Simulation summary

r2SCAN+rVV10 with HSE06 band edges predicts that a trigonal InSiTe3 (0001)/tetragonal ZrO2 (101) stack has a VBO (InSiTe3 relative to ZrO2) of 2.67 eV and a CBO (InSiTe3 relative to ZrO2) of -2.15 eV.
r2SCAN+rVV10 predicts that a rhombohedral NaYS2 (0001)/trigonal BaMg2As2 (0001) stack has an ideal work of separation (W_sep) of 0.485 J m-2, a closest atomic contact across the interface of 2.75 Å and an interfacial dipole of -1.87 eV.
r2SCAN+rVV10 with HSE06 band edges predicts that a GaSe (0001) [P-6m2]/monoclinic Ag2SiS3 (10-1) stack has a VBO (GaSe relative to Ag2SiS3) of 0.687 eV and a CBO (GaSe relative to Ag2SiS3) of -0.0403 eV.
r2SCAN+rVV10 with HSE06 band edges gives a tetragonal ThOSe (001)/hexagonal WSe2 (0001) stack, lattice match 2 a VBO (ThOSe relative to WSe2) of -1.17 eV and a CBO (ThOSe relative to WSe2) of -1.28 eV.
r2SCAN+rVV10 predicts that a hexagonal C (0001)/monoclinic Cu2SiS3 (010) stack has a closest atomic contact across the interface of 3.23 Å and an interfacial dipole of -0.355 eV.
r2SCAN+rVV10 with HSE06 band edges gives a rhombohedral ZnPdF6 (01-12)/tetragonal CuInSe2 (101) stack a VBO (ZnPdF6 relative to CuInSe2) of -2.93 eV and a CBO (ZnPdF6 relative to CuInSe2) of 0.226 eV.
r2SCAN+rVV10 with HSE06 band edges gives an orthorhombic GeSe (100)/orthorhombic InS (010) stack, lattice match 3 a VBO (GeSe relative to InS) of 1.67 eV and a CBO (GeSe relative to InS) of 1.12 eV.
r2SCAN+rVV10 with HSE06 band edges predicts that Pnma YFeO3(001) on Fm-3m CeO2(110), fit 2 has a VBO (YFeO3 relative to CeO2) of 1.04 eV and a CBO (YFeO3 relative to CeO2) of 1.19 eV.
r2SCAN with HSE06 band edges predicts that InTi deposited on a-Al2O3 (remark: a learned potential made the glass; doubtful) has a p-type SBH of 4.37 eV.
r2SCAN+rVV10 gives a trigonal TiSe2 (0001)/rhombohedral RbNdO2 (0001) stack (remark: this method failed a lab check: work of separation) an ideal work of separation (W_sep) of 0.491 J m-2.
r2SCAN meta-GGA predicts that PtGa2 on CdTe(001) has an interface energy of 1.44 J m-2.
r2SCAN meta-GGA gives LaSnBi (#63) a mass per unit volume of 8.17 g/cm³, a formation energy with respect to competing phases of 38 meV per atom, an E_coh per atom of 3.99 eV/atom and an electronic density of states at the Fermi level N(E_F) of 0.34 per eV per atom.
HSE06 with spin–orbit coupling predicts that the InSb–In0.6875Al0.0625Ga0.25Sb heterointerface, (001) orientation, at the in-plane lattice constant of InSb (remark: a layer has next to no gap) has a CBO (In0.6875Al0.0625Ga0.25Sb relative to InSb) of -0.0229 eV, a VBO (InSb relative to In0.6875Al0.0625Ga0.25Sb) of -0.0527 eV, a theoretical band gap of InSb of 0.0771 eV and a theoretical band gap of In0.6875Al0.0625Ga0.25Sb of 0.00149 eV.
r2SCAN meta-GGA gives Zr3TiN (P21/m) a cell volume per atom of 18.1 Å3/atom.
r2SCAN meta-GGA gives the (210) face of Pm2YSi2 (#127) a surface energy σ of 1.28 J m-2.
r2SCAN+rVV10 gives P-62m Pd2Si(11-21) on I4/mmm Gd2BiO2(101) an ideal work of separation (W_sep) of 1.41 J m-2, a closest atomic contact across the interface of 1.74 Å and an interfacial contact potential of 1.32 eV.
r2SCAN+rVV10 gives a cubic PdCu3 (111)/hexagonal Ca5P3O12F (0001) stack a closest atomic contact across the interface of 2.12 Å and an interfacial dipole of 1.44 eV.
r2SCAN+rVV10 gives a tetragonal Pt2Si (112)/cubic SiGe (110) stack a closest atomic contact across the interface of 2.33 Å and an interfacial dipole of 0.672 eV.
r2SCAN+rVV10 gives Fm-3m Au(100) on Cmcm Sr2Ta2O7(010), fit 2 a closest atomic contact across the interface of 2.55 Å and an interfacial dipole of 0.747 eV.
r2SCAN+rVV10 with HSE06 band edges predicts that I4/mmm Ca2ZnN2(001) on Fd-3m Si(100), fit 2 has a VBO (Ca2ZnN2 relative to Si) of -0.102 eV and a CBO (Ca2ZnN2 relative to Si) of 0.381 eV.
r2SCAN+rVV10 with HSE06 band edges predicts that a cubic Pr2O3 (110)/rhombohedral CaSnO3 (10-14) stack (remark: 4f levels left out) has a VBO (Pr2O3 relative to CaSnO3) of 0.864 eV and a CBO (Pr2O3 relative to CaSnO3) of 1.11 eV.
a dielectric-dependent hybrid with spin–orbit coupling predicts that AgNbO3/BiGa0.5Sc0.5O3 on BiGa0.5Sc0.5O3(001) has a VBO (AgNbO3 relative to BiGa0.5Sc0.5O3) of -0.0135 eV, a theoretical band gap of AgNbO3 of 2.27 eV and a theoretical band gap of BiGa0.5Sc0.5O3 of 3.28 eV.
dielectric-dependent PBE0 predicts that a-Al0.7Ga0.3O1.5 on GaN (remark: a learned potential made the glass) has a theoretical insulator band gap of 6.21 eV.
r2SCAN+rVV10 gives a trigonal Ta2N (0001)/InSe (0001) [P63/mmc] stack a closest atomic contact across the interface of 2.53 Å and an interfacial dipole of -0.264 eV.